Simulation summary

r²SCAN gives Sn2IF3 [C2221] an elastic shear modulus of 8.9 GPa, an E of 21.7 GPa, a Poisson's ratio (μ) of 0.23, a ρ_calc of 4.98 g/cc, a B of 12.5 GPa and a universal elastic anisotropy index of 0.65.
r2SCAN+U predicts that monoclinic manganese(II) tantalate [P2/c, #13] has a net magnetization of 0.0 μB/atom.
HSE06 predicts that trigonal NaHgRhF6 [P-31c, #163] has a calculated band gap of 3.4 eV.
r2SCAN+U gives monoclinic SrTiF5 [P21/c, #14] a density-of-states mass of conduction electrons of 29 m₀, a 300 K effective density of conduction-band states N_C of 4e+21 cm⁻³, a separation between the lowest conduction band and the next one of the same spin of 0.00 eV, a m_dh* of 29 m₀, a 300 K effective density of valence-band states N_V of 4e+21 cm⁻³ and a splitting between the top valence band and the next same-spin band of 0.00 eV.